Simulation summary

crystal; symmetry; case; functional; density of states within about 0.4 eV of the Fermi level [states/eV per atom]
tetragonal Ba2Sr2Cu; P4/mmm, #123; gold substituting for copper (AuCu), 12.5% Au; HSEsol; 0.870
η2-AlCu; C2/m, #12; -; PBEsol; 0.213